According to r2SCAN+rVV10, NaScTiO<sub>4</sub> (Pmc2<sub>1</sub>) has a DOS effective mass of electrons m<sub>de</sub> of 6.00 mₑ, a m*<sub>DOS</sub>,h of 3.57 mₑ, a minimum CB to CB+1 separation ΔE<sub>min</sub> around the CBM of 0.00 eV, an electron effective mass in the lightest direction of 0.85 mₑ, a splitting between the spin-up and spin-down conduction band minima of 0.00 eV and a vertical energy gap from the conduction band edge to the next band up of 0.04 eV. According to r2SCAN+rVV10, without spin-orbit coupling, at 300 K, CaZnSe2 (P-4m2) has a DOS effective mass of electrons m<sub>de</sub> of 0.22 mₑ and a m*<sub>DOS</sub>,h of 3.64 mₑ. At the r2SCAN+rVV10 level, K<sub>2</sub>MgZnF<sub>6</sub> (Fm-3m) shows a DOS effective mass of electrons m<sub>de</sub> of 0.53 mₑ, a m*<sub>DOS</sub>,h of 25.70 mₑ, a minimum CB to CB+1 separation ΔE<sub>min</sub> around the CBM of 3.50 eV, an electron effective mass in the lightest direction of 0.54 mₑ, a heaviest principal electron mass of 0.54 mₑ and a splitting between the spin-up and spin-down conduction band minima of 0.00 eV. At the a calculation of effective masses (r2SCAN on HSE06's structure, without spin-orbit coupling) level, Ga2GeO5 (Cmcm) shows a DOS effective mass of electrons m<sub>de</sub> of 0.28 mₑ, a m*<sub>DOS</sub>,h of 4.30 mₑ, a mean hole effective mass m<sub>h</sub>* of 1.60 mₑ, a minimum CB to CB+1 separation ΔE<sub>min</sub> around the CBM of 2.17 eV, an electron effective mass in the lightest direction of 0.28 mₑ and a heaviest principal electron mass of 0.30 mₑ. At the r2SCAN+rVV10 level, Ga<sub>2</sub>GeTe (I-42d) shows a DOS effective mass of electrons m<sub>de</sub> of 0.05 mₑ, a m*<sub>DOS</sub>,h of 0.84 mₑ, a minimum CB to CB+1 separation ΔE<sub>min</sub> around the CBM of 0.42 eV, an electron effective mass in the lightest direction of 0.05 mₑ, a heaviest principal electron mass of 0.06 mₑ and a splitting between the spin-up and spin-down conduction band minima of 0.00 eV. According to r2SCAN+rVV10, brownmillerite-type Sr<sub>2</sub>In<sub>2</sub>O<sub>5</sub> has a DOS effective mass of electrons m<sub>de</sub> of 0.33 mₑ, a m*<sub>DOS</sub>,h of 1.98 mₑ, a minimum CB to CB+1 separation ΔE<sub>min</sub> around the CBM of 2.73 eV, an electron effective mass in the lightest direction of 0.33 mₑ, a heaviest principal electron mass of 0.35 mₑ and a splitting between the spin-up and spin-down conduction band minima of 0.00 eV. At the r2SCAN+rVV10 level, RbHg(NO<sub>3</sub>)Cl<sub>2</sub> (P6<sub>3</sub>/mmc) shows a DOS effective mass of electrons m<sub>de</sub> of 1.13 mₑ, a m*<sub>DOS</sub>,h of 38.86 mₑ, a minimum CB to CB+1 separation ΔE<sub>min</sub> around the CBM of 0.04 eV, an electron effective mass in the lightest direction of 1.10 mₑ, a heaviest principal electron mass of 1.27 mₑ and a splitting between the spin-up and spin-down conduction band minima of 0.00 eV. At the r2SCAN, without spin-orbit coupling, at 300 K level, B<sub>4</sub>C (Cm) shows a DOS effective mass of electrons m<sub>de</sub> of 1.85 mₑ and a m*<sub>DOS</sub>,h of 0.64 mₑ. At the DFT (r2SCAN) level, α-SrAl<sub>2</sub>O<sub>4</sub> shows a DOS effective mass of electrons m<sub>de</sub> of 0.44 mₑ, a m*<sub>DOS</sub>,h of 5.71 mₑ, a minimum CB to CB+1 separation ΔE<sub>min</sub> around the CBM of 1.91 eV, an electron effective mass in the lightest direction of 0.43 mₑ, a heaviest principal electron mass of 0.46 mₑ and a splitting between the spin-up and spin-down conduction band minima of 0.00 eV. According to DFT (r2SCAN), Mg<sub>4</sub>HgS<sub>5</sub> (Cmc2<sub>1</sub>) has a DOS effective mass of electrons m<sub>de</sub> of 0.35 mₑ, a m*<sub>DOS</sub>,h of 4.81 mₑ, a minimum CB to CB+1 separation ΔE<sub>min</sub> around the CBM of 0.84 eV, an electron effective mass in the lightest direction of 0.33 mₑ, a heaviest principal electron mass of 0.40 mₑ and a splitting between the spin-up and spin-down conduction band minima of 0.00 eV. According to DFT (r2SCAN), Ra<sub>2</sub>Sc<sub>2</sub>O<sub>5</sub> (Pbam) has a DOS effective mass of electrons m<sub>de</sub> of 1.23 mₑ, a m*<sub>DOS</sub>,h of 6.01 mₑ, a minimum CB to CB+1 separation ΔE<sub>min</sub> around the CBM of 0.03 eV, an electron effective mass in the lightest direction of 0.81 mₑ, a heaviest principal electron mass of 2.16 mₑ and a splitting between the spin-up and spin-down conduction band minima of 0.00 eV. At the r2SCAN+rVV10 level, half-Heusler ScPtSb shows a DOS effective mass of electrons m<sub>de</sub> of 2.80 mₑ, a m*<sub>DOS</sub>,h of 1.27 mₑ, a minimum CB to CB+1 separation ΔE<sub>min</sub> around the CBM of 0.79 eV, an electron effective mass in the lightest direction of 1.06 mₑ, a heaviest principal electron mass of 1.06 mₑ and a splitting between the spin-up and spin-down conduction band minima of 0.00 eV. According to DFT (r2SCAN), Sr<sub>3</sub>Ga<sub>2</sub>O<sub>6</sub> (I4/mmm) has a DOS effective mass of electrons m<sub>de</sub> of 0.43 mₑ, a m*<sub>DOS</sub>,h of 2.26 mₑ, a minimum CB to CB+1 separation ΔE<sub>min</sub> around the CBM of 1.56 eV, an electron effective mass in the lightest direction of 0.32 mₑ, a heaviest principal electron mass of 0.89 mₑ and a splitting between the spin-up and spin-down conduction band minima of 0.00 eV. At the r2SCAN+rVV10 level, CsGdHgTe<sub>3</sub> (Cmcm) shows a DOS effective mass of electrons m<sub>de</sub> of 0.36 mₑ, a m*<sub>DOS</sub>,h of 0.74 mₑ, a minimum CB to CB+1 separation ΔE<sub>min</sub> around the CBM of 0.23 eV, an electron effective mass in the lightest direction of 0.23 mₑ, a heaviest principal electron mass of 0.75 mₑ and a splitting between the spin-up and spin-down conduction band minima of 0.00 eV. At the r2SCAN+rVV10 level, Mg<sub>2</sub>ZnAs<sub>2</sub> (P3m1) shows a DOS effective mass of electrons m<sub>de</sub> of 0.83 mₑ, a m*<sub>DOS</sub>,h of 0.70 mₑ, a minimum CB to CB+1 separation ΔE<sub>min</sub> around the CBM of 1.06 eV, an electron effective mass in the lightest direction of 0.22 mₑ, a heaviest principal electron mass of 0.23 mₑ and a splitting between the spin-up and spin-down conduction band minima of 0.00 eV. According to DFT (r2SCAN), Rb<sub>2</sub>HgCl<sub>2</sub>F<sub>2</sub> (I4/mmm) has a DOS effective mass of electrons m<sub>de</sub> of 0.60 mₑ, a m*<sub>DOS</sub>,h of 6.83 mₑ, a minimum CB to CB+1 separation ΔE<sub>min</sub> around the CBM of 3.83 eV, an electron effective mass in the lightest direction of 0.47 mₑ, a heaviest principal electron mass of 0.69 mₑ and a splitting between the spin-up and spin-down conduction band minima of 0.00 eV. At the r2SCAN+rVV10 level, Ca2ZnSi2O7 (P-421m) shows a DOS effective mass of electrons m<sub>de</sub> of 0.48 mₑ, a m*<sub>DOS</sub>,h of 4.27 mₑ, a minimum CB to CB+1 separation ΔE<sub>min</sub> around the CBM of 1.58 eV, an electron effective mass in the lightest direction of 0.46 mₑ, a heaviest principal electron mass of 0.55 mₑ and a splitting between the spin-up and spin-down conduction band minima of 0.00 eV. At the r2SCAN+rVV10 level, CdGa4Sb4Se (Cm) shows a DOS effective mass of electrons m<sub>de</sub> of 0.04 mₑ, a m*<sub>DOS</sub>,h of 0.43 mₑ, a minimum CB to CB+1 separation ΔE<sub>min</sub> around the CBM of 1.28 eV, an electron effective mass in the lightest direction of 0.04 mₑ, a heaviest principal electron mass of 0.05 mₑ and a splitting between the spin-up and spin-down conduction band minima of 0.00 eV. According to r2SCAN+rVV10, CaIn2O4 (Fd-3m) has a DOS effective mass of electrons m<sub>de</sub> of 0.32 mₑ, a m*<sub>DOS</sub>,h of 9.42 mₑ, a minimum CB to CB+1 separation ΔE<sub>min</sub> around the CBM of 3.43 eV, an electron effective mass in the lightest direction of 0.32 mₑ, a heaviest principal electron mass of 0.32 mₑ and a splitting between the spin-up and spin-down conduction band minima of 0.00 eV. According to r2SCAN+rVV10, CuGaSeS (I2<sub>1</sub>2<sub>1</sub>2<sub>1</sub>) has a DOS effective mass of electrons m<sub>de</sub> of 0.13 mₑ, a m*<sub>DOS</sub>,h of 0.87 mₑ, a minimum CB to CB+1 separation ΔE<sub>min</sub> around the CBM of 1.21 eV, an electron effective mass in the lightest direction of 0.14 mₑ, a heaviest principal electron mass of 0.15 mₑ and a splitting between the spin-up and spin-down conduction band minima of 0.00 eV. At the DFT (r2SCAN) level, P2-NaCoO<sub>2</sub> (P6<sub>3</sub>/mmc) shows a DOS effective mass of electrons m<sub>de</sub> of 4.19 mₑ, a m*<sub>DOS</sub>,h of 12.72 mₑ, a minimum CB to CB+1 separation ΔE<sub>min</sub> around the CBM of 0.20 eV, an electron effective mass in the lightest direction of 1.12 mₑ, a heaviest principal electron mass of 1.74 mₑ and a splitting between the spin-up and spin-down conduction band minima of 0.00 eV. At the a calculation of effective masses (r2SCAN on HSE06's structure, without spin-orbit coupling) level, Zn<sub>5</sub>SeS<sub>4</sub> (I-4m2) shows a DOS effective mass of electrons m<sub>de</sub> of 0.18 mₑ, a m*<sub>DOS</sub>,h of 1.85 mₑ, a mean hole effective mass m<sub>h</sub>* of 0.80 mₑ, a minimum CB to CB+1 separation ΔE<sub>min</sub> around the CBM of 1.23 eV, an electron effective mass in the lightest direction of 0.19 mₑ and a heaviest principal electron mass of 0.19 mₑ. At the r2SCAN+rVV10 level, orthorhombic HoMnO<sub>3</sub> shows a DOS effective mass of electrons m<sub>de</sub> of 2.94 mₑ, a m*<sub>DOS</sub>,h of 4.01 mₑ, a minimum CB to CB+1 separation ΔE<sub>min</sub> around the CBM of 0.41 eV, an electron effective mass in the lightest direction of 0.60 mₑ, a heaviest principal electron mass of 7.10 mₑ and a splitting between the spin-up and spin-down conduction band minima of 0.00 eV. At the DFT (r2SCAN) level, Cd<sub>4</sub>ZnS<sub>5</sub> (P6<sub>3</sub>mc) shows a DOS effective mass of electrons m<sub>de</sub> of 0.18 mₑ, a m*<sub>DOS</sub>,h of 1.94 mₑ, a minimum CB to CB+1 separation ΔE<sub>min</sub> around the CBM of 0.24 eV, an electron effective mass in the lightest direction of 0.17 mₑ, a heaviest principal electron mass of 0.18 mₑ and a splitting between the spin-up and spin-down conduction band minima of 0.00 eV.